Computed values

When (dimethylamino)trimethylsilane adsorbed on clean Ir(111) (coverage 0.98 × 10¹⁴ cm⁻², molecular state) is calculated with vdW-DF2 (remark: the same calculation in r2SCAN+rVV10 missed its lab check), the adsorption energy, defined as E(adsorbate/surface) − E(surface) − E(free adsorbate) is -0.76 eV.
We ran PBE0-D3(BJ)/SMD//B3LYP-D4 on the aqueous cleavage of the Si-O bond of Si(OH)3-OSiH3 (a cluster model of SiO2) by water (helped by H3PO4) (3 further explicit waters, etchant at 1 mol/L, associative path) (remark: this method missed its lab check; in ωB97M-V/SMD it lies below a neighboring minimum, so is no barrier from that side) and found that its ΔG(TS3, H transfer) vs. separated reactants at 25 °C is 68.9 kJ/mol and its G(TS4) − G(separated reactants) for Si-O cleavage at 25 °C is 79.6 kJ/mol.
We ran HSE06 on a vacant Mg site in magnesium oxide (space group Fm-3m) (ground-state configuration in each charge state) (remark: the supercell may bias an open shell's anisotropy; not checked against measurements) and found that its lowest principal value of the defect elastic dipole, q = -1, Fermi energy at the valence-band maximum (expansion positive) is 1.9 eV, its middle eigenvalue of the elastic dipole tensor, charge state -1, E<sub>F</sub> at the valence band maximum (positive for lattice expansion) is 3.6 eV and its largest principal elastic dipole component, q = -1, Fermi level referenced to and set at the VBM (positive sign for lattice dilation) is 3.6 eV.
When an H atom (of a hydroxyl; nearest O at 0.983 and 1.78 Å; its O has Ga at 1.88 Å (which has 4 O), Zn at 2.27 Å (5 O)) at interstitial H (charge -1; as a hydroxyl; nearest metals Zn at 2.2 Å, Ga at 2.4 Å, Ga at 2.6 Å, In at 2.7 Å and Ga at 3.1 Å) in non-crystalline InGaZnO<sub>4</sub> is calculated with r2SCAN (remark: such values missed their lab check, which had only other elements; a learned potential made the glass; the structure isn't a minimum in HSE06; metals trap two of the electrons, and in HSE06 such forms are almost never as stable as charge +1; includes a lasting rearrangement of the glass), the ²H NMR quadrupolar coupling parameter C_Q is 0.239 MHz and the η<sub>Q</sub> is 0.10.
When the Σ83 (735)[11-2] symmetric tilt grain boundary in CsCl-type RhAl is calculated with PBEsol + Landauer transport (remark: the same calculation in r2SCAN missed its lab check on pure metals' clean boundaries), the RA is 3.19 fΩ m², the mean electron reflection probability is 58.0 % and the conductance per area from the Landauer formula is 0.1818 ×10¹⁵ S/m².
We ran PBE0-D3(BJ)//ωB97X-D3(BJ) on the gas-phase dissociative electron attachment e⁻ + Mo(CO)5(PMe3) → Mo(CO)5⁻ + PMe3 (remark: not checked against measurements) and found that its thermodynamic energy threshold E<sub>thr</sub> at 0 K is 0.07 eV.
When an O atom (bonded to 3 In; 3.11 Å from the defect) at interstitial H (charge +1; as a hydroxyl; nearest metals In at 2.7 Å, In at 2.8 Å, In at 3.1 Å, In at 3.2 Å and In at 3.2 Å) in non-crystalline In<sub>2</sub>O<sub>3</sub> is calculated with r2SCAN (remark: such values missed their lab check; a learned potential made the glass; includes a lasting rearrangement of the glass), the C_Q (e²qQ/h) of ¹⁷O is 4.29 MHz and the η<sub>Q</sub> is 0.62.
We ran ωB97M-V/SMD//B3LYP-D4 on the aqueous Si(OH)<sub>3</sub>-OPO(OH)<sub>2</sub> + H2O reaction (Si–O cleavage, cluster model of phosphosilicate glass) (3 additional explicit water molecules, pure water, associative mechanism) (remark: this method missed its lab check) and found that its overall free-energy barrier ΔG‡ (25 °C, largest climb from the reactants or any earlier minimum) is 46.7 kJ/mol and its base-10 logarithm of the per-bond Eyring rate (s⁻¹) in neat water at 25 °C is 4.6.
We ran ωB97M-V//r2SCAN+rVV10 on ZrF<sub>4</sub> on hydroxylated α-Al<sub>2</sub>O<sub>3</sub>(0001) with 15.3 bridging OH per nm² (coverage 0.73 × 10¹⁴ cm⁻², molecular state) (remark: not checked against measurements) and found that its adsorption energy, defined as E(adsorbate/surface) − E(surface) − E(free adsorbate) is -2.36 eV.
We ran harmonic transition-state theory on optB88-vdW//rev-vdW-DF2 on the elementary step CH<sub>3</sub>CHCH* → CH<sub>3</sub>CCH* + H* at the Al/Co-terminated (110) surface of CoAl (remark: the same calculation in rev-vdW-DF2 missed its lab check on barriers) and found that its log10(k<sub>1</sub>/s⁻¹), forward step, T = 200 °C is 8.0, its log10(k<sub>1</sub>/s⁻¹), forward step, T = 300 °C is 8.9, its log10(k<sub>1</sub>/s⁻¹), forward step, T = 400 °C is 9.5 and its log10 k<sub>b</sub> (s⁻¹ per site, unit coverages) at 300 °C is 1.5.
When an isolated pair of neutral Nb and Pt atoms (lowest electronic state found, relative to the separate atoms) is calculated with scalar-relativistic CCSD(T) (remark: not checked against measurements), the interatomic potential energy U(r) at r = 0.35 Å is 10721.4 eV, the interatomic potential energy U(r) at r = 0.7 Å is 1137.7 eV, the interatomic potential energy U(r) at r = 0.8 Å is 672.4 eV, the interatomic potential energy U(r) at r = 0.9 Å is 400.1 eV and the interatomic potential energy U(r) at r = 1 Å is 241.3 eV.
We ran r2SCAN+rVV10 on B<sub>2</sub>H<sub>6</sub> adsorbed on hydroxylated monoclinic ZrO<sub>2</sub>(-111) with 4.5 × 10¹⁴ bridging OH per cm² (coverage 0.75 × 10¹⁴ cm⁻², molecular state) (remark: at best metastable, as a reacted form is lower in r2SCAN+rVV10) and found that its minimum H-Zr distance between adsorbate H and surface Zr is 2.49 Å and its largest Δr(B–H) upon adsorption is 0.017 Å.
We ran optB88-vdW//rev-vdW-DF2 on SiH<sub>3</sub>SiH<sub>2</sub> on the (110) surface of molybdenum (remark: the same calculation in rev-vdW-DF2 missed its lab check) and found that its formation energy relative to SiH<sub>4</sub>(g) and H<sub>2</sub>(g) is -2.10 eV.
When polar orthorhombic (Pca21) Hf<sub>0.5</sub>Zr<sub>0.5</sub>O<sub>2</sub> with La on 6.25% of the cation sites and compensating vacancies on 1.56% of the O sites (coherently strained (001) film, +1% biaxial, disorder represented by one Hf<sub>15</sub>Zr<sub>15</sub>La<sub>2</sub>O<sub>63</sub> quasirandom cell, single ferroelectric domain, 1-axis long, 3-axis parallel to the fluorite-referenced polarization) is calculated with r2SCAN (remark: not checked against measurements), the d<sub>33</sub>,eff of a clamped film along the film normal is -5.02 pm/V.
When the gas-phase dissociative electron attachment e⁻ + SbCl2(SMe) → SbCl(SMe) + Cl⁻ is calculated with r2SCAN-D4//ωB97X-D3(BJ) (remark: not checked against measurements), the thermodynamic energy threshold E<sub>thr</sub> at 0 K is -0.18 eV.
We ran r2SCAN on an O atom (bonded to 3 In and 1 Ga; 2.84 Å from the defect) at an O vacancy (charge +2; the missing O was bonded to 1 In, 1 Ga and 2 Zn; nearest metals Zn at 2.0 Å, Zn at 2.3 Å, In at 2.6 Å, Ga at 2.9 Å and Ga at 3.2 Å) in amorphous mixed oxide of indium, gallium and zinc in the atomic proportions 5:1:3 (remark: such values missed their lab check; a learned potential made the glass; includes a lasting rearrangement of the glass; the sign means little, as η is near 1) and found that its C_Q (e²qQ/h) of ¹⁷O is 2.47 MHz and its η<sub>Q</sub> is 0.91.
When the reaction Al(CH3)2* → Al(CH3)* + CH3* on Al/Ni-terminated NiAl(110) precovered with 6.4 CH per nm² (simulation cell of 0.94 nm² in the surface plane) is calculated with RPBE//rev-vdW-DF2 (remark: the layer rearranges into a lower form than its reference; the layer has a lower arrangement that the search missed), the activation barrier for the back reaction starting from separately adsorbed products is 0.17 eV.
We ran HSE06 ΔSCF on r2SCAN geometries on a Ga atom (neighbours O at 1.81, 1.81, 1.87 and 1.88 Å; nearest metal Ga at 3.11 Å) in amorphous mixed oxide of indium, gallium and zinc in the atomic proportions 4:1:1 (pristine, quenched model 2) (remark: not checked against measurements; a learned potential made the glass) and found that its Ga 2p core-level binding energy shift relative to the Ga average in the defect-free film is -0.12 eV.
When polar orthorhombic (Pca21) Hf<sub>0.5</sub>Zr<sub>0.5</sub>O<sub>2</sub> with Al on 6.25% of the cation sites and compensating vacancies on 1.56% of the O sites ((111)-oriented film at -1% biaxial strain, single Hf<sub>15</sub>Zr<sub>15</sub>Al<sub>2</sub>O<sub>63</sub> special quasirandom structure) is calculated with r2SCAN (remark: not checked against measurements), the lattice constant a is 5.243 Å, the b lattice parameter is 5.021 Å and the c lattice parameter is 5.044 Å.
We ran r2SCAN+rVV10 on rock salt-type GaN:Zn,Ti (8.33% Zn, 8.33% Ti, relative to all cations) (zero stress, one Ga<sub>40</sub>Zn<sub>4</sub>Ti<sub>4</sub>N<sub>48</sub> special quasirandom structure (SQS)) and found that its mean net Bader charge of Ga is 1.75 e, its mean net Bader charge of Ti is 2.10 e, its mean net Bader charge of Zn is 1.22 e and its mean net Bader charge of N is -1.74 e.
When Si at an interstitial site in trigonal yttrium oxyfluoride (dopant-favourable growth limit, μ_Si − μ_Si(elemental) = 0 eV) is calculated with r2SCAN with HSE06 band edges (remark: a lower state may be missing; an unsure finite-size correction; not checked against measurements), the charge-state +3 formation energy (E<sub>F</sub> at the VB maximum) is -5.32 eV.
We ran PBEsol ΔSCF on r2SCAN+rVV10 geometries on a C atom (in C2H7HfO3Zn; bonded to 2 H, C and Zn) of the adsorbed product of the step Hf-O-H* + ZnEt2 → Hf-O-ZnEt* + C2H6 (earlier: HfCl4 binds at O-H and loses Cl as HCl, then H2O replaces the grafted group's Cl with OH, releasing HCl (three times)) on silanol-terminated SiO<sub>2</sub> (α-cristobalite, (101) face) with 4.9 single ≡Si–OH sites per nm² (coverage = 0.61/nm2) (remark: not checked against measurements; the product may have lower forms) and found that its core-level C 1s binding-energy shift (relative to C bonded to 2 H, C and Zn in gaseous ZnEt2) is 0.05 eV.
We ran r2SCAN+rVV10 on wurtzite Al0.67Sc0.33N with Ge on 6.25% of the cation sites and compensating vacancies on 2.08% of the cation sites (stress-free, one quasi-random Al28Sc16Ge3N48 cell, uniform polarization reversal through the layered hexagonal structure) (remark: this method missed its lab check; real films switch at far lower fields) and found that its intrinsic coercive field for forward switching, from the steepest slope of the energy path is 14.7 MV/cm and its backward-switching intrinsic E<sub>c</sub>, from the steepest gradient of the energy–polarization path is 15.6 MV/cm.
We ran ωB97M-V without VV10//ωB97X-D3(BJ) on gaseous Nb(SH) (name: (sulfanyl)niobium) and found that its dipole moment μ is 3.62 D.
We ran r2SCAN on In diffusing by the vacancy mechanism in titanium trialuminide (space group I4/mmm) (replacing aluminum, paired with a vacancy on the Al sublattice, rich limits from elemental solids or vacancy formation energy falling to zero, secondary compounds ignored) (remark: this method missed its lab check; an upper bound; diffusion in real samples may be far faster) and found that its E<sub>a</sub> for diffusion, equilibrium c<sub>v</sub>, Ti-rich is 2.75 eV and its E<sub>a</sub> for diffusion, equilibrium c<sub>v</sub>, Al-rich is 3.33 eV.
We ran r2SCAN on C at an interstitial site in zinc-blende SiGe (alloy with ordered site occupancies, energetically preferred defect structure taken separately for each charge) (remark: not checked against measurements) and found that its lowest principal value of the defect elastic dipole, q = -1, Fermi energy at the valence-band maximum (expansion positive) is -5.7 eV, its middle eigenvalue of the elastic dipole tensor, charge state -1, E<sub>F</sub> at the valence band maximum (positive for lattice expansion) is 3.9 eV and its largest principal elastic dipole component, q = -1, Fermi level referenced to and set at the VBM (positive sign for lattice dilation) is 15.6 eV.
We ran scalar-relativistic Hartree-Fock on an isolated neutral Zn–W atom pair (lowest state found, referenced to the free atoms) (remark: not checked against measurements) and found that its interatomic potential energy U(r) at r = 0.35 Å is 7796.1 eV, its interatomic potential energy U(r) at r = 0.4 Å is 5256.7 eV, its interatomic potential energy U(r) at r = 0.45 Å is 3676.5 eV, its interatomic potential energy U(r) at r = 0.5 Å is 2640.7 eV, its interatomic potential energy U(r) at r = 0.6 Å is 1409.3 eV and its interatomic potential energy U(r) at r = 0.7 Å is 764.7 eV.
We ran r2SCAN on N on O's site in amorphous In-Ga-Zn oxide (In:Ga:Zn = 1:4:1) (at an O site originally bonded to Ga at 1.85 Å, Ga at 1.90 Å, Ga at 2.13 Å, Zn at 2.20 Å) (remark: a learned potential made the glass; not checked against measurements, and a related check on crystals missed; one site in one model) and found that its ΔE<sub>rxn</sub> of O vacancy filling (½N<sub>2</sub> reference, charge 0 → -1, E<sub>F</sub> = E<sub>C</sub>, negative when favored) is -0.07 eV and its ΔE<sub>rxn</sub> of O vacancy filling (½N<sub>2</sub> reference, charge +2 → -1, E<sub>F</sub> = E<sub>C</sub>, negative when favored) is 0.14 eV.
We ran ωB97M-V//r2SCAN+rVV10 on the reaction Ga(Me2amd)* + F* + H(Me2amd)(g) → Ga(Me2amd)2* + HF(g) (Me2amd = N,N'-dimethylacetamidinate) at a top Ga atom (originally bonded to 5 F) on fivefold site of GaF<sub>3</sub>(01-12) (lateral cell area of 2.01 nm²) (remark: not checked against measurements; a state may be metastable) and found that its ligand uptake energy (negative = exothermic) is 0.70 eV.
We ran LAK + Landauer transport on Co-decorated Σ3 (111)[1-10] STGB of BCC W (interstitial solute, areal density 1.44 nm⁻²) (remark: the same calculation in r2SCAN missed its lab check on pure metals' clean boundaries; may not be converged) and found that its RA_doped − RA_clean is -0.24 fΩ m², its RA is 1.43 fΩ m², its mean electron reflection probability is 51.4 % and its conductance per area from the Landauer formula is 0.3583 ×10¹⁵ S/m².
When a surface Cu atom (bonded to 9 Cu, and to Br of the adsorbate; level with the adsorbate-free surface's top heavy atom; one of 5 alike) beside reacted SiBr4 (split into Br3Si (on Cu) and Br (on Cu)) on Cu(111) (clean surface) (coverage = 1.14/nm2) is calculated with PBEsol ΔSCF on r2SCAN+rVV10 geometries (remark: its lab check passed, but had no case like this; other products may be lower), the Cu 2p3/2 BE (vs. E<sub>F</sub>, one-point calibration to experiment) is 932.62 eV and the Cu 2p3/2 binding energy shift relative to the substrate peak is -0.19 eV.
When the reaction Ru(EtCp)(dmpd)* + O* → Ru(cyclo[C(CHCH3)CHCHCHCH])(dmpd)* + OH* on Ru(0001) precovered with 5.0 O per nm² (1.59 nm² cell, dmpd: 2,4-dimethylpentadienyl) is calculated with harmonic transition-state theory on rev-vdW-DF2 (remark: this method missed its lab check on clean surfaces' barriers; no saddle, and the path may rise further; may be too fast, as any rise to the separated fragments isn't counted), the 200 °C forward rate constant per site at unit coverages, log10(k/s⁻¹) is -0.5, the 300 °C forward rate constant per site at unit coverages, log10(k/s⁻¹) is 1.8 and the 400 °C forward rate constant per site at unit coverages, log10(k/s⁻¹) is 3.4.